Si_Al in an amorphous-Al2O3 stack between Mo(110) electrodes carrying 6.2×10¹⁴ additional O per cm², N = 8.9×10¹³ cm⁻², a-Al2O3 site coordinated to 4 O, 9.3 Å from the electrode's outermost plane at interface 2 by HSE06 (remark: one site in one model; a lone defect's would differ; a hybrid's energy for a metal is a doubtful reference; not checked against measurements) => formation energy at the electrode's Fermi level (against Si and fcc Al) 1.68 eV
substitutional Ti on the Hf site in an a-HfO2/a-SiO2 stack between TiN(001) electrodes with an excess of 1.7 O per nm², 11.4 Å from the electrode's outer plane at interface 1 (with the amorphous HfO2) and 0.8 Å from the boundary between the oxides, in the amorphous HfO2, at a site bonded to 6 O, 8.6×10¹³ per cm² by r2SCAN (remark: one site in one model; includes a wider rearrangement of the stack; not checked against measurements) => formation energy at the electrode Fermi level, referenced to hcp Ti and hcp Hf 0.51 eV
Cl on O's site in a stack of amorphous Ta2O5 between TiN(001) electrodes with 5.2 more O per nm², 2.2 Å from the electrode's outer plane at interface 1, at a site bonded to 1 Ta + 1 Ti, 8.6×10¹³ per cm² by r2SCAN (remark: one site in one model; not checked against measurements) => E^f at E_F of the metal electrode, vs. Cl2 and O2 molecules 2.87 eV
Y replacing Hf in the TiN(001) / a-HfO2 / TiN(001) stack with 5.2 O atoms per nm² in excess, d = 2.8 Å from the electrode's outermost plane, interface 1, 1 N + 7 O coordination, 8.6×10¹³ cm^-2 by PBEsol (remark: one site in one model; not checked against measurements) => formation energy at the electrode Fermi level, referenced to hcp Y and hcp Hf -0.04 eV